{"compound": "coincidence interface of Al3Sc(111) with Ru(0001)", "system": "CSL-type match of 3:13 surface cells, in-plane rotation 16.1°, Ru strain 2.7% and 2.7%", "method": "r2SCAN", "remark": "not checked against measurements; an idealized interface", "work of cleaving inside the Al3Sc, leaving its interfacial layer attached [J/m²]": 2.54}
{"compound": "coincidence interface of Al3Sc(111) with two sheets of graphene", "system": "supercell with 3:16 surface unit cells, rotation angle 30°, in-plane strains in graphene of 1.8% and 1.8%", "method": "r2SCAN", "remark": "not checked against measurements; an idealized interface", "work of cleaving inside the Al3Sc, leaving its interfacial layer attached [J/m²]": 2.38}
{"compound": "coincidence interface of Al3Sc(111) with N-terminated WC-type TaN(0001)", "system": "periodic interface cell with 1:4 surface cells, 0° between the lattices, TaN strain -1.6% × -1.6%", "method": "r2SCAN", "remark": "not checked against measurements; an idealized interface", "work of cleaving inside the Al3Sc, leaving its interfacial layer attached [J/m²]": 2.63}
{"compound": "coincidence interface of Al3Sc(111) with N-terminated TiN(111)", "system": "periodic interface cell with 1:4 surface cells, 0° between the lattices, TiN strain -3.4% × -3.4%", "method": "r2SCAN", "remark": "not checked against measurements; an idealized interface; the partner is strained, as a thick film wouldn't be", "work of cleaving inside the Al3Sc, leaving its interfacial layer attached [J/m²]": 2.67}